First-principles data

ordered W<sub>0.5</sub>Mo<sub>0.5</sub>Te<sub>0.5</sub>S<sub>1.5</sub>, 2D sheet by rSCAN (remark: doubtful: it includes the strain energy of another functional's geometry) -> ΔE<sub>mix</sub> vs. isostructural 2D WMoTe<sub>4</sub> and 2D WMoS<sub>4</sub> -39.92 meV/atom